r2SCAN predicts that orthorhombic SiP2 in Pnma has an enthalpy of formation of -0.2 eV atom⁻¹.